Relaxed structures from a DFT study of a regular O atom near the interface of SiO2 on Si0.5Ge0.5(001) strained to Si

They can include metastable forms and reference structures, such as a clean host or a free molecule. Learned potentials proposed many of the starting structures, and made any amorphous part.

A reaction's end (Ge44H7O69Si89, charge +1), relaxed in HSE06:
209
Lattice="10.8886 0 0 0 10.8886 0 0.5626 0.159 30.5215" pbc="T T T"
O 2.89 8.154 0.142
O 8.397 2.635 0.289
Si 4.391 4.219 0.623
Si 1.717 7.075 0.585
Si 1.328 1.184 0.7
Si 3.944 9.299 0.69
Si 7.504 7.347 0.788
Si 9.123 9.118 0.813
Si 7.338 1.542 0.885
Si 9.466 3.782 0.855
Si 2.821 5.428 1.907
Ge 5.658 2.784 2.023
Si 8.314 5.483 2.003
Ge 0.152 8.22 1.952
Ge 5.633 8.216 1.988
Si 2.794 10.844 2.035
Ge 0.142 2.621 2.16
Si 8.296 10.802 2.229
Ge 4.199 1.363 3.378
Si 1.55 4.081 3.398
Ge 4.213 6.769 3.355
Ge 9.71 6.79 3.429
Si 7.018 4.13 3.455
Si 1.48 9.528 3.457
Si 6.861 9.539 3.545
Ge 9.664 1.288 3.595
Si 2.888 2.764 4.803
Ge 0.177 5.393 4.85
Ge 5.563 5.405 4.839
Si 2.873 8.17 4.775
Si 8.31 8.179 4.817
Si 8.321 2.765 4.864
Ge 5.518 10.9 4.907
Ge 0.154 10.794 4.959
Ge 1.557 1.377 6.243
Ge 1.567 6.804 6.233
Ge 6.978 6.803 6.234
Si 4.143 9.507 6.247
Ge 6.968 1.393 6.263
Si 4.195 4.072 6.253
Si 9.663 4.072 6.261
Si 9.608 9.476 6.293
Si 8.306 5.401 7.634
Ge 5.576 8.201 7.638
Ge 0.155 2.74 7.669
Ge 5.588 2.769 7.672
Si 2.872 5.413 7.655
Ge 0.149 8.162 7.656
Si 2.839 10.851 7.653
Si 8.289 10.86 7.657
Ge 4.184 1.355 9.031
Ge 9.649 6.762 9.045
Ge 9.632 1.347 9.074
Si 1.546 4.075 9.061
Si 6.988 4.093 9.07
Ge 4.202 6.803 9.071
Si 1.507 9.525 9.059
Si 6.947 9.541 9.058
Si 8.297 8.168 10.4
Si 2.885 2.744 10.452
Si 8.304 2.752 10.479
Ge 5.605 5.416 10.479
Ge 11.036 5.379 10.462
Si 2.852 8.208 10.458
Ge 11.022 10.841 10.485
Ge 5.555 10.886 10.457
Si 9.591 9.48 11.82
Ge 1.562 1.356 11.859
Ge 6.913 1.402 11.883
Si 4.219 4.07 11.868
Si 9.66 4.065 11.886
Ge 1.54 6.78 11.853
Ge 7.006 6.816 11.874
Si 4.165 9.571 11.86
Ge 10.955 8.119 13.212
Ge 5.58 8.245 13.2
Si 8.218 10.8 13.175
Ge 11.066 2.727 13.263
Si 2.912 5.412 13.254
Si 8.34 5.415 13.285
Si 2.864 10.886 13.325
Ge 5.556 2.794 13.375
Ge 9.603 1.246 14.499
Si 1.591 4.076 14.645
Ge 4.265 6.85 14.625
Si 1.459 9.445 14.557
Si 7.017 4.15 14.738
Si 6.909 9.54 14.669
Ge 4.167 1.393 14.826
Ge 9.636 6.78 14.759
Si 10.933 10.721 15.859
Si 8.37 2.659 15.952
Si 2.802 8.168 15.966
Ge 11.129 5.386 16.076
Ge 5.817 5.713 16.116
Si 8.254 8.235 16.074
Si 3.014 2.996 16.211
Ge 5.614 10.883 16.177
O 1.075 0.878 16.579
Si 10.076 3.61 17.223
Si 4.229 4.599 17.348
Si 7.316 1.167 17.412
Si 1.83 6.576 17.386
Si 3.976 9.598 17.36
Si 9.431 9.75 17.355
Si 0.798 2.007 17.706
O 2.289 2.658 17.695
Ge 6.941 7.183 17.773
O 3.068 5.634 17.895
O 8.412 10.93 17.895
H 3.06 10.551 18.044
O 5.02 3.968 18.621
H 9.642 4.013 18.572
O 6.814 2.014 18.711
O 1.108 7.203 18.7
O 9.995 8.95 18.67
Si 5.338 8.557 18.895
O 11.213 1.231 19.042
Si 6.326 3.405 19.374
O 7.549 4.476 19.413
Si 10.641 7.67 19.431
O 9.602 6.416 19.469
Si 8.022 6.024 19.642
O 5.933 9.853 19.731
O 4.767 7.535 20.052
Si 10.933 1.257 20.625
O 5.85 3.112 20.875
O 11.058 8.157 20.916
O 9.346 1.198 20.998
O 0.677 2.626 21.17
O 7.749 6.324 21.228
Si 5.648 10.416 21.226
O 0.714 10.798 21.24
O 4.657 0.796 21.295
O 3.265 2.981 21.529
Si 4.723 2.351 21.734
Si 4.582 7.683 21.655
O 7.052 10.899 21.836
O 1.602 4.984 21.912
Si 10.948 9.456 21.866
O 3.059 7.284 22.014
Si 8.606 0.26 22.1
Si 1.787 3.364 22.065
O 4.95 9.211 22.063
O 9.369 9.725 22.125
O 5.545 6.696 22.488
Si 7.037 6.116 22.666
Si 2.337 6.093 22.827
O 6.999 4.564 23.142
O 5.225 2.536 23.267
O 0.794 9.18 23.271
O 8.745 0.958 23.547
O 1.514 2.848 23.569
O 3.477 5.269 23.629
O 7.759 6.959 23.85
O 1.345 6.714 23.936
Si 6.215 3.51 24.094
H 1.976 3.256 24.303
Si 0.682 8.091 24.446
O 10.042 7.794 24.793
O 7.219 2.573 24.948
Si 8.104 1.223 24.987
O 5.348 4.363 25.167
Si 3.933 5.122 25.153
Si 8.609 7.228 25.189
O 7.191 10.826 25.435
O 2.763 4.209 25.82
O 1.394 8.653 25.769
O 4.047 6.564 25.859
O 9.336 1.45 26.016
O 8.766 5.837 26.019
O 7.932 8.363 26.145
O 5.408 8.849 26.201
Si 6.864 9.548 26.37
H 2.736 10.659 26.541
O 0.821 2.643 26.678
Si 4.539 7.67 26.923
Si 2.098 9.419 26.993
Si 10.193 2.244 27.118
Si 2.1 3.525 27.114
O 9.414 3.626 27.469
Si 9.034 5.21 27.481
O 3.246 8.405 27.577
O 3.244 2.59 27.788
O 5.385 4.188 27.936
O 6.887 10.154 27.901
O 5.449 6.873 28.019
O 1.693 4.691 28.144
O 0.974 9.824 28.113
O 10.279 6.025 28.16
O 7.678 5.406 28.343
O 10.361 1.192 28.358
O 5.543 1.556 28.463
Si 4.627 2.899 28.552
Si 6.092 5.501 28.599
Si 6.172 0.185 28.992
Si 0.641 5.502 29.055
Si 10.987 10.772 29.084
H 8.327 10.984 29.749
O 1.467 6.685 29.783
O 9.72 9.954 29.762
O 7.531 0.683 29.93
H 7.775 7.323 29.87
O 5.161 10.254 29.911
O 4.338 3.275 30.095
O 10.902 4.476 30.12
H 2.512 2.175 30.196
O 5.813 5.426 30.205
O 0.954 0.287 30.381
